Simulation summary

compound  case  functional  remark  E_ads of the molecule (negative = bound) [eV]
non-crystalline Al2O3 with 7.2 surface OH groups per square nanometer  Mo(CO)6 adsorbed on a full inhibitor layer of butyl(dimethylamino)dimethylsilane (bound by SiMe2(nBu)(NMe2) + H* → SiC6H15* + C2H7N; 2.7 per nm²), lateral cell area: 1.11 nm²  rev-vdW-DF2//r2SCAN+rVV10  not checked against measurements; one patch of a glass that a learned potential made; the slab has a lower form  -0.39
disordered RuO2/Ru(0001) with 3.8 OH nm⁻², a stand-in for ruthenium's native oxide  tricarbonyl(trimethylenemethane)ruthenium adsorbed on a full inhibitor layer of aniline (bound by aniline + OH* → C6H6N* + H2O; 3.8 per nm²), lateral cell area: 1.57 nm²  r2SCAN+rVV10  not checked against measurements; one patch of a glass that a learned potential made  -0.53
non-crystalline HfO2 with 6.7 surface OH groups per square nanometer  dichlorobis(cyclopentadienyl)hafnium adsorbed on a full inhibitor layer of acetylacetone (enol) (bound by Hacac + OH* → C5H7O2* + H2O; 3.3 per nm²), less one molecule per cell,, lateral cell area: 1.19 nm²  rev-vdW-DF2//r2SCAN+rVV10  not checked against measurements; one patch of a glass that a learned potential made  -0.59
amorphous Si3N4, surface groups: 4.3 NH2/nm² + 4.3 NH/nm²  RuO4 adsorbed on a full inhibitor layer of butanoic acid (bound by nPrCOOH + NH2* → C4H7O2* + NH3; 4.3 per nm²), less one molecule per cell,, lateral cell area: 1.16 nm²  r2SCAN+rVV10  not checked against measurements; one patch of a glass that a learned potential made; the slab has a lower form  -0.51